Calculated properties

Within HSE06, lanthanum stannate (La2Sn2O7) (Fd-3m) is found to have a lattice thermal conductivity along the most conductive direction at 300 K from the Boltzmann transport equation with HSE06 of 6.46 W/m-K. A (010) slab of ordered Mg0.75Cd0.25Se (Pmn21) was studied in r2SCAN, where its VBM depth below vacuum equals 6.43 eV. Within r2SCAN, chromium niobate (CrNbO4) (C2/m) is found to have a V/N of 12.4 Å^3/atom. rock-salt magnesium selenide (temperature: 300) was studied in Boltzmann equation in PBEsol, where its directionally averaged lattice thermal conductivity κl at 300 K from the phonon BTE with PBEsol force constants equals 10.97 W/m-K, its smallest eigenvalue of κ_lat (PBEsol, phonon BTE, T = 300 K) equals 10.97 W/m-K, its ratio of highest to lowest directional lattice thermal conductivity at 300 K from the Boltzmann transport equation with PBEsol equals 1.00, its mean frequency-normalised phonon broadening at 300 K from Boltzmann transport with the PBEsol functional equals 3.25 % and its fraction of lattice thermal conductivity due to wave-like tunneling at 300 K from the Boltzmann transport equation with PBEsol equals 1.00 %. stannite copper zinc silicon sulfide (I-42m) was studied in DD-r2SCANH with spin-orbit coupling, where its theoretical band gap Eg equals 2.73 eV. When Cu2ZnSiS4 (orthorhombic, wurtzite-derived, Pmn21) is measured, the band gap is 3.04 eV. Within Boltzmann equation in PET-OMAD, on a structure that the potential relaxed and DFT didn't, tantalum oxynitride (TaON) (P21/c) (temperature: 300) is found to have a proportion of lattice thermal conductivity due to interband phonon tunnelling at 300 K (Boltzmann transport, machine-learned interatomic potential) of 1.34 %, a MLIP-BTE ratio of four-phonon to total scattering for heat-conducting modes at T = 300 K of 2.9 %, a phonon MFP at 50% of cumulative κL at 300 K from the Boltzmann transport equation with an MLIP of 62.0 nm, a κL along a at 300 K (MLIP, BTE) of 21.71 W/m-K, a lattice contribution to the thermal conductivity along b at 300 K (Boltzmann transport, ML interatomic potential) of 23.89 W/m-K and a κph ∥ c (300 K, BTE, ML potential) of 24.13 W/m-K. pyrochlore calcium pyroantimonate was studied in r2SCAN+rVV10, where its ΔHf equals -2.40 eV atom⁻¹. Within r2SCAN, ZrMoAl (Amm2) is found to have a density of 6.63 g/cm³, an energy relative to competing phases of 22 meV/atom, a crystal binding energy relative to isolated atoms of 5.33 eV atom⁻¹ and a DOS at the Fermi level of 0.85 per eV per atom. Within r2SCAN, CuAu-ordered Ga0.5Al0.5As (temperature: 300) is found to have a r2SCAN BTE lattice thermal conductivity along c at 300 K of 38.75 W/m-K. Experiment gives Ga0.5Al0.5As (alloy, F-43m) a thermal conductivity of 11 W/(m K) (alloy). Within r2SCAN, a (210) slab of thallium(I) borohydride (TlBH4) (P42/nmc) is found to have a surface energy of 0.11 J/m². Mg2ScSbO6 (R3) was studied in HSE06, where its theoretical direct band gap equals 5.79 eV. Within r2SCAN with spin-orbit coupling, Sc2GeTe (R-3m) is found to have a r2SCAN+SOC band gap of 0.00 eV. A (11-22) slab of TmMg3Au2 (P-62m) was studied in r2SCAN, where its surface energy equals 1.04 J/m². Within strained cells' levels (r2SCAN, without spin-orbit coupling), BaAgP (P63/mmc) is found to have a deformation potential Ξ of the conduction band of 3.5 eV. Sr3Ga4O9 (Cmm2) was studied in HSE06, where its ΔHf equals -2.40 eV atom⁻¹. Cu2MnAl Heusler alloy (Fm-3m) was studied in r2SCAN, where its ⟨ε2^inter⟩ (λ = 800–2500 nm) equals 12.2, its average 700–1350 nm optical absorption per particle volume for a small spherical nanoparticle in water equals 4.6 μm² per μm³ and its average 400–700 nm optical absorption per particle volume for a small spherical nanoparticle in water equals 25.4 μm² per μm³. Within r2SCAN+U, Na3MoO4 (Pmn21) is found to have a ΔHf of -1.96 eV atom⁻¹. Within r2SCAN, Pr2NI (P63/mmc) (remark: 4f moments left out) is found to have a magnetization M of 0.00 μB/atom. A (310) slab of RbAgPS3 (C2/m) was studied in r2SCAN, where its surface energy equals 0.19 J/m². Within r2SCAN, B-niobium pentoxide (C2/c) is found to have a density of 5.22 g/cm³, an energy relative to competing phases of -75 meV/atom and a crystal binding energy relative to isolated atoms of 6.76 eV atom⁻¹. Experiment gives Nb2O5 (C2/c) a density of 5.29 g/cm³ (B, X-ray). Experiment gives Nb2O5 (phase not stated) a cohesive energy of 6.79 eV per atom. Within r2SCAN+U, calcite-type iron borate is found to have a magnetization M of 0.00 μB/atom. A (11-23) slab of Ni2NbGa (P63/mmc) was studied in r2SCAN, where its surface energy equals 2.53 J/m². Within r2SCAN, BaSrCoN2 (C2/m) is found to have a modulus of elasticity in shear of 20 GPa and a Young modulus of 51 GPa. Tb2C2Te (C2/c) (temperature: 300, grain: 20, mass of: Tb, mass: 138.9) was studied in Boltzmann equation in r2SCAN, with Tb's mass set to 138.9 (remark: without scattering by electrons; metallic, and in good metals electrons carry most of the heat; the lattice part leaves out scattering by electrons, so may be too high), where its average lattice thermal conductivity at 300 K (BTE, r2SCAN) with the atomic mass of one element changed equals 2.50 W/m-K, its largest eigenvalue of κ_lat (r2SCAN, phonon BTE, T = 300 K, one element's mass altered) equals 3.19 W/m-K, its minimum over directions of the lattice thermal conductivity κl at 300 K from r2SCAN Boltzmann transport with mass substitution on one element equals 1.98 W/m-K, its lattice thermal conductivity anisotropy κ_max/κ_min at 300 K with one element's mass changed (BTE, r2SCAN) equals 1.61, its direction-averaged κL at 300 K without isotope scattering (r2SCAN phonon BTE, modified atomic mass for one element) equals 2.53 W/m-K and its lattice thermal conductivity along the a axis at 300 K from the Boltzmann transport equation in r2SCAN with the atomic mass of one element changed equals 3.03 W/m-K. Y3CoO6 (Cmc21) was studied in r2SCAN+U, where its incompressibility equals 142 GPa. The (331) surface of Sc2Ge2O7 (Fd-3m) was studied in r2SCAN, where its surface energy equals 1.66 J/m². The (111) surface of Ho2MgTiO6 (P21/c) was studied in r2SCAN, where its surface energy equals 1.41 J/m². Within r2SCAN, a (100) slab of Ga2AlN3 (Cmc21) is found to have a VBM depth below vacuum of 6.15 eV. Within phonons at Γ and the response to a field (r2SCAN+rVV10), TlYP2Se6 (P21) is found to have a relative permittivity εr (static, AMSET input) of 12.5 and an effective polar optical phonon energy of 15 meV. nickel pyrovanadate (Ni2V2O7) (P21/c) was studied in r2SCAN+U (remark: without LO-TO splitting), where its highest-frequency Γ mode without LO–TO splitting equals 972 1/cm. Li4Ni3Mn5O16 (P2/m) was studied in r2SCAN+U, where its modulus of elasticity in shear equals 62 GPa and its Young modulus equals 162 GPa. AgCuZnGeTe4 (I-4) (temperature: 300) was studied in r2SCAN, where its lattice thermal conductivity along the most conductive direction at 300 K (BTE, r2SCAN) equals 3.78 W/m-K, its κL (avg., isotopically pure, 300 K, r2SCAN-BTE) equals 3.72 W/m-K, its fractional four-phonon contribution to the inverse lifetime of heat-carrying phonons at 300 K from Boltzmann transport theory at the r2SCAN level equals 18.5 %, its Λ50 at 300 K (phonon BTE, r2SCAN) equals 101.3 nm, its κ_lat along the a axis at 300 K from the phonon Boltzmann equation in r2SCAN equals 3.78 W/m-K and its κL along b at 300 K (r2SCAN, phonon BTE) equals 3.78 W/m-K.